Calculated properties

Formula; Symmetry; Case; Functional; Remark; Substitution energy E_sub [eV]
In4Al2NP5; Pm; Cd dopant on an Al site (Cd_Al) (site 2 of 2), 1 out of 4; optB88-vdW; doubtful: it includes the strain energy of another functional's geometry; 2.04
GeSi7; P-4m2; Sn substituting for Ge, 1 in 4; DFT-HSE06; doubtful: it includes the strain energy of another functional's geometry; 0.61
NiAs-type palladium monotelluride; -; Se dopant on a Te site (Se_Te), 1 out of 16; DFT-r2SCAN; -; 0.21
Mg3V2O8 (magnesium orthovanadate); Cmce; Nb dopant on a vanadium site (Nb_V), 1 out of 4; DFT-HSE06; doubtful: it includes the strain energy of another functional's geometry; -0.73
Mn2CoAl; F-43m; Nb substituting for Co, 1 in 8; DFT-r2SCAN; doubtful; 0.87
Ru2B3; P63/mmc; Au substituting for Ru, 1 in 16; DFT-r2SCAN; -; 4.18
Ti4SnC2Se; P-6m2; Mo dopant on a Ti site (Mo_Ti) (site 1 of 2), 1 out of 16; DFT-HSE06; doubtful: it includes the strain energy of another functional's geometry; 1.95
Rb2Ag2GeS4; C2/c; Cd dopant on an Ag site (Cd_Ag) (site 1 of 2), 1 out of 8; DFT (LDA); doubtful: it includes the strain energy of another functional's geometry; 0.47
Li2MgGeTe4; I-4; Br dopant on a Te site (Br_Te), 1 out of 16; DFT-PBEsol; -; -0.78
Cs2NbSeCl5; I4mm; S substituting for Se, 1 in 4; MS0; doubtful: it includes the strain energy of another functional's geometry; -0.41
YNiB4; I4/mmm; Al dopant on a B site (Al_B) (3-fold site), 1 out of 16; PET-OMat-S (machine-learned potential); -; 2.38
In2S3 (indium sulfide); R-3c; Re dopant on an In site (Re_In), 1 out of 12; DFT-PBEsol; -; 1.45
La3Pd2CuAl3; P31m; Y dopant on a La site (Y_La), 1 out of 9; DFT-PBEsol; -; -0.22
Cu2Al3; P-3m1; Rh dopant on a Cu site (Rh_Cu), 1 out of 18; DFT-PBEsol; -; -2.55
Hf3ZrS2Se6; P3m1; Br substituting for S (site 1 of 2), 1 in 8; rVV10; -; 0.40
A15 V3Au; -; Ti dopant on an Au site (Ti_Au), 1 out of 8; DFT-HSE06; -; -0.57